Simulation summary

Q: What does vdW-DF2 give for CoCp(CO)2 adsorbed on bare Co(0001) (intact molecule, surface coverage 1.19 nm^-2) (remark: the same calculation in r2SCAN+rVV10 missed its lab check)?
A: The adsorption energy (negative if bound) is -1.19 eV.

Task: estimate the rev-vdW-DF2 result for MoO2(CH3)Cl adsorbed on Mo(321) (remark: this method missed its lab check).
Answer: energy of formation from Mo(s), CH4(g), HCl(g), H2O(g) and H2(g) -4.64 eV

Task: estimate the ωB97M-V//ωB97X-D3(BJ) result for the gas-phase dissociative electron attachment e⁻ + MoCpF2 → MoCpF⁻ + F (remark: not checked against measurements; a ground state's spin is unsure).
Answer: thermochemical threshold Eth(0 K) 4.28 eV

Q: What does harmonic transition-state theory on optB88-vdW//rev-vdW-DF2 give for the reaction HCOOH* → HCOO* + H* on Ru(0001) precovered with 1.3 (EtCp) per nm² (1.59 nm² cell) (remark: the same calculation in rev-vdW-DF2 missed its lab check on clean surfaces' barriers)?
A: The log10(k1/s⁻¹), forward step, T = 200 °C is 12.5, the log10(k1/s⁻¹), forward step, T = 300 °C is 12.6, the log10(k1/s⁻¹), forward step, T = 400 °C is 12.7 and the log10 of the reverse rate constant in s⁻¹ at 300 °C, per site at unit coverages is 2.3.

Task: estimate the scalar-relativistic Hartree-Fock result for an isolated pair of neutral Na and Pb atoms (lowest electronic state found, relative to the separate atoms) (remark: not checked against measurements).
Answer: interaction energy at a separation of 0.6 Å 773.9 eV, interaction energy at a separation of 0.7 Å 462.5 eV and interaction energy at a separation of 0.8 Å 291.9 eV

Task: estimate the DFT (r2SCAN) result for wurtzite GaN alloyed with Y at 33.3% of the cation sites (cell relaxed to zero stress, single Ga32Y16N48 SQS, all units switched together via the layered hexagonal phase) (remark: not checked against measurements).
Answer: polarization switching barrier 256.3 meV per formula unit and reaction energy of polarization switching, E_final − E_initial, without dopant rearrangement 0.4 meV per formula unit

Task: estimate the scalar-relativistic MP2 result for an isolated Ar⁰–Ni⁰ atom pair (pair energy minus the sum of the isolated-atom energies, lowest state found) (remark: not checked against measurements; far from CCSD(T), as second order isn't enough).
Answer: interaction energy at a separation of 1.3 Å 14.00 eV, interaction energy at a separation of 1.4 Å 7.755 eV, interaction energy at a separation of 1.5 Å 3.960 eV and interaction energy at a separation of 1.6 Å 1.992 eV

Task: estimate the DFT (r2SCAN) result for the O atom (of those within 4 Å) whose 1s level changes most at an O vacancy holding one H (charge -1; with two electrons trapped on metals) in amorphous oxide of Ga and Zn in the atomic ratio 1:5 (remark: such values missed their lab check; a learned potential made the glass; some sites may ionize in a larger cell; most sites are probably less stable than at charge +1).
Answer: mean absolute nuclear quadrupole coupling constant C_Q of oxygen-17 across 6 sites 2.89 MHz, min abs(C_Q) of ¹⁷O over 6 sites 1.11 MHz, largest absolute ¹⁷O NQCC (C_Q) of 6 oxygen sites 4.04 MHz and variability (1 SD) in the magnitude of the ¹⁷O QCC (C_Q) across 6 sites 1.21 MHz

Q: What does LAK on r2SCAN geometries give for an O atom (bonded to 2 In, 1 Ga and 1 Zn; 3.41 Å from the defect) at interstitial H (charge -1; as a hydroxyl; nearest metals Ga at 2.3 Å, Ga at 2.4 Å, Ga at 3.0 Å, Ga at 3.0 Å and Ga at 3.1 Å) in a-InGaZnO4 at a low density of 5.53 g/cm³ (remark: such values missed their lab check; a learned potential made the glass; metals trap two of the electrons, and in HSE06 such forms are almost never as stable as charge +1; includes a lasting rearrangement of the glass)?
A: The ¹⁷O C_Q is -2.56 MHz.

Task: estimate the ωB97M-V//ωB97X-D3(BJ) result for the gas-phase reaction HfCpCl3 + HOSiH2OSiH2OH → Hf(OSiH2OSiH2OH)Cl3 + CpH (path: direct proton transfer from the second OH; second reactant: a molecular model of a pair of neighbouring silanols; surface modeled: silica) (remark: not checked against measurements).
Answer: ΔHTS (298 K, singlet, step 2 of 2, vs. separated reactants) 14.1 kJ/mol

Q: What does PBEsol on rescaled r2SCAN geometries give for a single F atom inserted into amorphous WSi2 (avg. over cells, w/o ZPE) (remark: not checked against measurements; a cell of the glass isn't fully settled; a most stable site has a host atom moved to another place, and a lower one may have been missed; an unconverged hop may be higher; for H in metallic glasses such barriers are mostly above the measured ones; a learned potential made the glass)?
A: The diffusion barrier is 2.18 eV.

Q: What does r2SCAN+rVV10 give for the reaction H2(g) + CH3* → H* + CH4(g) (exchange with a surface group; the molecule's H atom bonds to the surface group's C atom, and the rest of the molecule stays on the surface) at a surface Ga atom on otherwise clean GaN(11-20) (a neighbouring N bears H, 1.14 nm² cell) (remark: not checked against measurements; a state may be no true minimum)?
A: The E_ads before reaction (negative = bound) is -0.14 eV.

Q: What does r2SCAN with half a core hole give for an O atom (neighbours Ga at 1.82 Å (which has 4 O), In at 2.09 Å (5 O), In at 2.13 Å (5 O); 2.74 Å from the defect) at an O vacancy (charge +2; the missing O was bonded to 1 In and 2 Ga; nearest metals In at 2.2 Å, Ga at 3.0 Å, Ga at 3.0 Å, Zn at 3.1 Å and Ga at 3.4 Å) in a-InGaZnO (In:Ga:Zn = 1:1:2) (broadened by 1 eV, energy scale aligned to the experimental peak of ZnO) (remark: such values missed their lab check; a learned potential made the glass)?
A: The photon energy at which the O K-edge absorption cross section first reaches 0.25 Mb is 531.27 eV, the O K-edge XAS centroid (528–548 eV) is 538.62 eV, the O K-edge XAS peak position (1st of 3 peaks) is 534.5 eV, the O K-edge XAS peak position (peak 2 of 3) is 538.3 eV and the oxygen K-edge NEXAFS peak position (3rd peak out of 3) is 541.0 eV.

Q: What does LAK on r2SCAN geometries give for an O atom (bonded to 3 In and 1 Zn; 3.52 Å from the defect) at interstitial H (charge +1; as a hydroxyl; nearest metals Ga at 2.5 Å, In at 2.6 Å, In at 2.6 Å, Zn at 2.8 Å and In at 2.9 Å) in a-InGaZnO (In:Ga:Zn = 2:1:1) (remark: such values missed their lab check; a learned potential made the glass)?
A: The ¹⁷O C_Q is 2.94 MHz.

Q: What does DFT (r2SCAN) give for a Zn atom (neighbours O at 1.91, 2.00, 2.06 and 2.09 Å; nearest metal Zn at 2.66 Å; 4.35 Å from the defect) at an O vacancy (charge +1; the missing O was bonded to 2 Ga and 2 Zn; nearest metals Ga at 1.7 Å, Zn at 2.0 Å, Ga at 2.5 Å, Zn at 2.7 Å and Zn at 2.9 Å) in amorphous oxide of Ga and Zn in the atomic ratio 1:1 (remark: a learned potential made the glass; this form is never the stable one in HSE06)?
A: The s-channel spin population in the atom's projector augmented-wave sphere is 0.002 electrons, the p-electron spin moment of the atom within its PAW sphere is 0.001 electrons and the spin-up minus spin-down d occupation in the atom's PAW sphere is 0.000 electrons.

Task: estimate the hybrid DFT (HSE06) result for the Nb_i defect in Si (silicon) (global-minimum configuration found for each charge state).
Answer: change in defect formation energy at -1.5% volumetric strain under hydrostatic deformation, charge state 0 68 meV, change in defect formation energy at +1.5% volumetric strain under hydrostatic deformation, charge state 0 -63 meV, formation energy relative to the unstrained crystal at -2% biaxial strain in the (001) plane, most stable orientation, defect charge 0 97 meV, formation energy relative to the unstrained crystal at +2% biaxial strain in the (001) plane, most stable orientation, defect charge 0 -118 meV, formation energy at -1% strain under [110] uniaxial stress relative to the unstrained crystal, charge state 0, energetically most favourable orientation 18 meV and formation energy at +1% strain under [110] uniaxial stress relative to the unstrained crystal, charge state 0, energetically most favourable orientation -35 meV

Task: estimate the r2SCAN+rVV10 result for Ir_5 on β-Si3N4(10-10) (4.5 NH2 nm⁻² and 4.5 NH nm⁻²) (remark: this method missed its lab check; reactions weren't searched for, so a lower one may exist).
Answer: energy difference E(surface bonds broken) − E(lowest intact form) -0.77 eV

Task: estimate the hybrid DFT (HSE06) result for N on O's site next to interstitial F in alpha-quartz SiO2 [P3221] (in its lowest form at each charge) (remark: not checked against measurements).
Answer: change in defect formation energy at -1.5% volumetric strain under hydrostatic deformation, charge state 0 38 meV, change in defect formation energy at +1.5% volumetric strain under hydrostatic deformation, charge state 0 -33 meV, formation enthalpy change of the defect in charge state 0 with -2% equibiaxial strain in the (001) plane 112 meV, formation enthalpy change of the defect in charge state 0 with +2% equibiaxial strain in the (001) plane -79 meV, formation energy at -1% strain under [100] uniaxial stress relative to the unstrained crystal, charge state 0, energetically most favourable orientation 5 meV and formation energy at +1% strain under [100] uniaxial stress relative to the unstrained crystal, charge state 0, energetically most favourable orientation -34 meV

Task: estimate the rev-vdW-DF2 result for the reaction CHOH* → CH* + OH* on Pt(111) (remark: this method missed its lab check).
Answer: activation barrier relative to the adsorbed reactant 1.10 eV

Q: What does r2SCAN ΔSCF on r2SCAN+rVV10 geometries give for an F atom (bonded to C) of intact adsorbed CF on p(2×2)-O/Ir(111) (0.25 ML, fcc hollow) (surface concentration Γ = 0.98 nm⁻²) (remark: its lab check passed, but had no case like this; at best metastable, as a reacted form is lower; a bond of the surface opens)?
A: The fluorine 1s electron binding energy below the Fermi level after calibration against a single experimental peak is 686.01 eV.

Task: estimate the rev-vdW-DF2 result for substitutional Rh at the Al site 4.2 Å below the Al/Ni-terminated NiAl(110) surface (remark: this method missed its lab check on pure metals).
Answer: substitution energy of Rh for Al relative to bulk Rh and bulk Al 1.12 eV

Q: What does r2SCAN+rVV10 give for the P21/c monoclinic phase of HfO2 with Sb dopants at 18.8% of cation sites and charge-neutralizing O vacancies at 4.69% of sites (fully relaxed, single Hf26Sb6O61 SQS)?
A: The average effective coordination number of Sb is 4.0, the mean Sb bond length is 2.089 angstrom, the average effective coordination number of Hf is 6.5, the mean Hf bond length is 2.120 angstrom, the average effective coordination number of O is 3.2 and the mean O bond length is 2.119 angstrom.

Task: estimate the DFT (r2SCAN) result for the Ge_Ti defect in cubic STO (remark: this charge state isn't settled).
Answer: d_min(Ge–O), q = +2 1.79 angstrom, Ge displacement from the ideal lattice site, charge state +2 0.23 angstrom, d_min(Ge–O), q = +1 1.87 angstrom and Ge displacement from the ideal lattice site, charge state +1 0.06 angstrom

Task: estimate the DFT (r2SCAN) result for La2O3 [P-3m1] (A-type structure, in tension along [0001], other stresses relaxed).
Answer: length of the most stretched La–O bond at 12.5% tensile strain 2.752 angstrom, length of the most stretched La–O bond at 15% tensile strain 2.878 angstrom, length of the most stretched La–O bond at 16.2% tensile strain 2.950 angstrom and length of the most stretched La–O bond at 17.5% tensile strain 3.036 angstrom

Q: What does r2SCAN+rVV10 give for (Mg, Hf)-codoped w-AlN with Mg on 16.7% and Hf on 16.7% of cation sites ((0001) film, +1% epitaxial strain, one Al32Mg8Hf8N48 SQS supercell) (remark: this method missed its lab check)?
A: The ion-clamped dielectric constant perpendicular to c is 4.78 and the εzz^∞ (z ∥ c) is 5.04.

Q: What does r2SCAN+rVV10 give for Ti_5 on monolayer h-BN (non-reacted adsorption configuration) (remark: this method missed its lab check)?
A: The energy of the heaped or upright form less the flat-lying form is -0.45 eV.

Task: estimate the DD-PBE0 on HSE06 geometries result for a nearest-neighbor C_O–Si_Hf pair in monoclinic hafnia (charge +3, spin 1/2, on the O site with 3 Hf at a mean 2.08 Å, about C1 symmetry, nucleus: O with 1 C at 1.38 Å and 2 Hf at 2.12 to 2.19 Å, 1.38 Å from the atom with the most spin).
Answer: a_iso(¹⁷O) -14.6 MHz, electron–nuclear dipolar coupling constant T for ¹⁷O (A∥ = A_iso + 2T) -13.7 MHz, eQV_zz/h at the ¹⁷O nucleus -7.62 MHz and Voronoi spin population of the atom 0.082 electrons

Task: estimate the CCSD(T)//PBE0-D3(BJ) result for the gas-phase reaction Ta(iPr)F4 → TaHF4 + propene (remark: not checked against measurements).
Answer: single-step enthalpy barrier at 298 K 138.1 kJ/mol

Q: What does ωB97X-D3(BJ) give for an intermediate of the gas-phase ligand exchange Rh(CH2CHCH2)3 + AlH3 → RhH(CH2CHCH2)2 + AlH2(CH2CHCH2) (singlet, with both the old and the new bonds)?
A: The ΔS(298 K, 1 bar) relative to separated reactants is -152.7 J/(mol K), the rhodium–aluminum interatomic distance for the additional bond joining the reactants is 2.95 angstrom, the MBO(Rh–Al) for the additional bond between reactants 1 and 2 is 0.23 and the Hirshfeld group charge Q of the atoms originating from the first reactant is 0.20 e.

Q: What does ωB97X-D3(BJ) give for gaseous TaF4(SMe) (name: tetrafluoro(methanethiolato)tantalum)?
A: The zero point energy (ZPE) is 1.326 eV.

Q: What does transition-state theory on rev-vdW-DF2//r2SCAN+rVV10 give for the reaction Mo(C6H6)2 → C12H11Mo* + H* (by C-H scission, on the surface's metal atoms) at a full inhibitor layer of aniline (bound by aniline → C6H6N* + ½ H2; 4.5 per nm²) on clean TiN(100) (surface cell area 1.78 nm², p = 10 Pa) (remark: not checked against measurements; a spectator ligand has slipped on or left its metal; with estimated vibrations)?
A: The activation energy for reaction out of the adsorbed state from the Arrhenius equation at 250 °C is 4.25 eV and the log10 of the surface reaction rate constant relative to the adsorbed state, k in s⁻¹, T = 250 °C is -28.2.

Q: What does HSE06 on r2SCAN geometries give for an O atom (bonded to 2 In, 1 Ga and 1 Zn; 2.94 Å from the defect) at interstitial H (charge +1; as a hydroxyl; nearest metals In at 2.7 Å, Ga at 2.7 Å, In at 2.7 Å, In at 2.8 Å and In at 2.9 Å) in amorphous In-Ga-Zn oxide (In:Ga:Zn = 4:1:1) (remark: such values missed their lab check; a learned potential made the glass)?
A: The ¹⁷O C_Q is 3.39 MHz.